Calculated properties

formula; symmetry; system; theory; remark; result
hexagonal GaN; -; substitutional Al on the Ga site complexed with the N self-interstitial, in its lowest form at each charge; DD-r²SCAN; not checked against measurements; "acceptor ionization energy (0/-1) 2.67 eV; pressure coefficient of the (0/-1) charge transition level with respect to the valence band edge 3 meV/GPa; rate of change with pressure of E_C − E_T for the (0/-1) level 35 meV/GPa"
4H-SiC; -; substitutional Sc on the Si site complexed with the C self-interstitial, in its lowest form at each charge; r2SCAN; not checked against measurements; "(+1/0) donor level above the valence band 1.22 eV; pressure coefficient of the (+1/0) charge transition level with respect to the valence band edge 1 meV/GPa; rate of change with pressure of E_C − E_T for the (+1/0) level 1 meV/GPa"
Nb_Pd point defect in a free-standing Cairo-pentagonal PdSe2 monolayer; -; -; HSE06; such values missed their lab check; "(+1/0) donor level above the valence band 0.46 eV; donor ionization energy (+1/0) 1.75 eV; CTL (+1/0) w.r.t. vacuum -5.51 eV"
wurtzite AlN; P63mc; substitutional S on the N site complexed with the N self-interstitial, in its lowest form at each charge; HSE06; "the pair may not be bound; not checked against measurements"; "(+1/0) donor level above the valence band 1.43 eV; pressure coefficient of the (+1/0) charge transition level with respect to the valence band edge 5 meV/GPa; rate of change with pressure of E_C − E_T for the (+1/0) level 39 meV/GPa"
monoclinic HfO2; P21/c; Lu on Hf's site next to interstitial Cu, in its lowest form at each charge; r2SCAN; not checked against measurements; "(+2/+1) double donor level above the valence band 0.54 eV; pressure coefficient of the (+2/+1) charge transition level with respect to the valence band edge -1 meV/GPa; rate of change with pressure of E_C − E_T for the (+2/+1) level 7 meV/GPa"
cubic Y2O3; Ia-3; Ca on Y's site next to Ge on Y's site, in its lowest form at each charge; r2SCAN; "one charge would lose its carrier to a band; not checked against measurements"; "(+2/+1) double donor level above the valence band -0.12 eV; pressure coefficient of the (+2/+1) charge transition level with respect to the valence band edge -17 meV/GPa; rate of change with pressure of E_C − E_T for the (+2/+1) level 45 meV/GPa"
ceria (CeO2); Fm-3m; Gd on Ce's site; r²SCAN with HSE06 band edges; "r2SCAN misplaces the host's 4f levels; the host's gap may be too narrow; the carriers probably lie mostly on the host's atoms; this method missed its lab check"; "(+2/+1) double donor level above the valence band 0.81 eV; (+2/+1) double donor level below the conduction band 2.81 eV; (+1/-1) transition level above the valence band 0.84 eV; (+1/-1) transition level below the conduction band 2.78 eV"
ordered Hf0.5Zr0.5O2; P21; substitutional Se on the O site, an ordered alloy, on the 2a site with 2 Zr + 1 Hf + 1 O neighbours at a mean 2.21 Å; HSE06; the host's gap may be too narrow; "(+4/+2) transition level above the valence band 1.36 eV; (+4/+2) transition level below the conduction band 4.38 eV; (+2/0) transition level above the valence band 2.12 eV; (+2/0) transition level below the conduction band 3.62 eV"
c-BN; -; substitutional Mg on the B site, in its lowest form at each charge; HSE06; not checked against measurements; "acceptor ionization energy (0/-1) 0.59 eV; pressure coefficient of the (0/-1) charge transition level with respect to the valence band edge 1 meV/GPa; rate of change with pressure of E_C − E_T for the (0/-1) level 2 meV/GPa"
an extra Sr atom in phosphosilicate glass with one P to eight Si; -; mean over cells' lowest sites; PBEsol on r²SCAN geometries; "not checked against measurements; the glass is a bond-switching model; a charge between them is left out, as it didn't stay on the guest"; (+2/0) transition level above the valence band 2.94 eV
InAl3P4; P-43m; Cd on Al's site, an ordered alloy; HSE06; "a charge may not be stable; the host's gap may be too narrow; not checked against measurements"; "(+1/0) donor level above the valence band 0.12 eV; donor ionization energy (+1/0) 2.28 eV; acceptor ionization energy (0/-1) 0.31 eV; (0/-1) acceptor level below the conduction band 2.09 eV"
β-Si3N4; -; substitutional C on the Si site complexed with substitutional Ti on the Si site, net spin 0 μB at charge -2 and 1 μB at charge -3, in a metastable form at charge -3; HISS; "the spin is unsure; this method missed its lab check"; "(-2/-3) triple acceptor level above the valence band 5.31 eV; (-2/-3) triple acceptor level below the conduction band 1.32 eV"
tetragonal TiBaO3; -; substitutional Gd on the Ba site; r²SCAN with HSE06 band edges + a hydrogenic model with r²SCAN's band mass; "the perfect host is probably unstable at 0 K; the host's gap is unsure; this method missed its lab check; 4f levels left out"; "(+1/0) donor level above the valence band 3.31 eV; donor ionization energy (+1/0) 0.00 eV"
rutile MgF2; P42/mnm; Pt in an interstitial position; DD-RSH-CAM; "a lower state may be missing; spin-orbit coupling matters here, and is left out; less sure for a partly filled d or f shell; the host's gap may be too wide; this method missed its lab check"; "(0/-2) transition level above the valence band 11.02 eV; (0/-2) transition level below the conduction band 3.19 eV"
Al2MgO4 spinel; -; Ru in an interstitial position; G0W0 from r²SCAN + r²SCAN relaxation energies; "a lower state may be missing; less sure for a partly filled d or f shell; the host's gap may be too narrow; not converged with the cell's size; not checked against measurements"; "acceptor ionization energy (0/-1) 6.28 eV; (-1/-2) double acceptor level above the valence band 7.52 eV"
rutile GeO2; -; substitutional Zn on the Ge site, net spin 1 μB at charge -1 and 0 μB at charge -2; r2SCAN; this method missed its lab check; "(-1/-2) double acceptor level above the valence band 0.60 eV; (-1/-2) double acceptor level below the conduction band 1.90 eV"